DFT results

Q: What does HSE06@PBE give for the (111) surface of vacancy-ordered double perovskite Cs2TeCl6 (Fm-3m) (6.0 Å film)?
A: The calculated smallest direct gap is 3.829 eV.

Task: estimate the PBEsol result for P substituting for C (P_C) (site 5 of 5) in SiC (P3m1) (1 in 20) (remark: doubtful).
Answer: net magnetic moment of the simulation cell (spin only) 0.218 μB and maximum site-projected spin moment 0.003 μB

Task: estimate the PBEsol result for the InGa2P3 (010) surface (Imm2) (17.7 Å film).
Answer: specific surface energy 0.83 J m-2

Q: What does PBE give for AlGaF6 (R-3)?
A: The crystallographic density D_x is 3.608 g/cc, the average nearest-neighbor distance is 1.842 Å, the lattice parameter a is 5.093 Å, the c is 12.95 Å, the average distance d_avg from Ga to the 6 nearest atoms is 1.916 Å and the average distance d_avg from Al to the 6 nearest atoms is 1.831 Å.

Q: What does PBE+D3(BJ) give for a neutral P vacancy in AlGaNP (R3m) (28-atom cell)?
A: The calculated occupied-unoccupied gap is 0.000 eV.

Task: estimate the MACE-MPA-0 (machine-learned potential) result for Nb substituting for Mo (Nb_Mo) in Ti3MoSi4 (Pmmm) (under -1.5% of biaxial strain in the (010) plane (on the ordered crystal's own axes), 1 in 4).
Answer: substitutional energy -0.24 eV

Task: estimate the SCAN result for the neutral Ca vacancy (V_Ca) in CaB6 (Pm-3m) (56-atom cell).
Answer: calculated occupied-unoccupied gap 0.000 eV

Task: estimate the PBE+D3(BJ) result for ZrS3 (P21/m) (remark: doubtful).
Answer: volume per atom 20.2 A^3/atom

Q: What does LDA give for Ga substituting for Si (Ga_Si) in zinc-blende SiGe (1 in 16) (remark: doubtful: it includes the strain energy of another functional's geometry)?
A: The substitutional energy is 0.15 eV.

Task: estimate the vdW-DF2 result for neutral Se on the Sb site (Se_Sb) in a sheet of GeBiSbSe4 (28-atom cell) (remark: doubtful).
Answer: work function φ 5.56 eV

Task: estimate the MACE-MPA-0 (machine-learned potential) result for the monoclinic In2Ge2O7 (110) surface (5.2 Å film).
Answer: specific surface energy 0.79 J m-2

Q: What does PBE give for a (111)-cut slab of In (about 9 Å thick, with Sn for the outermost In)?
A: The work function φ is 4.16 eV.

Q: What does HSE06 give for InN (F-43m)?
A: The calculated E_gap is 0.39 eV.
As measured, it has a band gap of 0.61 eV (zincblende, direct).

Task: estimate the PBE+D4 result for the In2GaAs2Sb (11-20) surface (P3m1) (6.5 Å film) (remark: doubtful: it includes the strain energy of another functional's geometry).
Answer: specific surface energy 0.60 J m-2

Q: What does PBE give for Ag (C2/m)?
A: The N(E) within ~0.4 eV of E_F is 0.273 states/eV per atom.

Q: What does HSEsol give for SnSb2Te4 (R-3m)?
A: The calculated smallest direct gap is 0.311 eV.

Q: What does r2SCAN give for the CaBe2Ge2-type ThNi2P2 (100) surface (10.2 Å film)?
A: The calculated E_gap is 0.00 eV.

Task: estimate the PET-OMat-S+D3(BJ) (machine-learned potential) result for the neutral Ga vacancy (V_Ga) (next to 2 As and 2 P) in Ga2Al3P3As2 (Cm) (30-atom cell, from the pure elements).
Answer: energy of formation 3.97 eV

Q: What does PBE give for a neutral Co vacancy (site 1 of 2) in CaZrCo4Si4 (C2/m) (30-atom cell, from the pure elements) (remark: doubtful: it includes the strain energy of another functional's geometry)?
A: The energy of formation is 1.67 eV.

Task: estimate the PBE result for AlB2P2As (P3m1).
Answer: calculated smallest direct gap 1.391 eV

Task: estimate the PBEsol result for the (100) surface of CdZn2Te3 (I-4m2) (8.8 Å film).
Answer: specific surface energy 0.29 J m-2

Q: What does LDA give for RbWO3 (Pm-3m)?
A: The volume per atom is 12.2 A^3/atom.

Q: What does PBE give for the neutral F vacancy (V_F) (2-fold site) in MgHgF4 (Cmmm) (under -0.8% of biaxial strain in the (100) plane ({110} on the underlying tetragonal axes), 24-atom cell) (remark: doubtful)?
A: The net magnetic moment of the simulation cell (spin only) is 0.102 μB and the maximum site-projected spin moment is 0.035 μB.

Q: What does PBEsol give for the Th2S3-type Ti2O3 (100) surface (Pnma) (7.8 Å film)?
A: The specific surface energy is 1.07 J m-2.